Formula; Symmetry; System; Method; Remark; Highest-frequency Γ mode without LO–TO splitting [1/cm]
α-Bi2SeO5; -; under biaxial strain of +1.5% in the (001) plane; rVV10; without LO-TO splitting; 741
tetragonal Cu5Ag; P4/mmm; P = 10 GPa; HSE06 hybrid DFT; without LO-TO splitting; 259
orthorhombic NaNCO; Cmcm; -; DFT (PBEsol); without LO-TO splitting; 2160
hexagonal V2CIn; P63/mmc; -; DFT (PBEsol); without LO-TO splitting; 701
cubic Zn2Ge; Fm-3m; lattice fixed to that of Zn2Si; PET-MAD-S 1.6 (machine-learned potential); without LO-TO splitting; 168
rhombohedral SrNaTeI; R3m; -; DFT (PBEsol); without LO-TO splitting; 155
tetragonal SnTi2LaC; P4/mmm; -; DFT (PBEsol); without LO-TO splitting; 515
orthorhombic Pt2YLa; Amm2; under biaxial strain of +0.8% in the (001) plane; HSE06 hybrid DFT; without LO-TO splitting; 153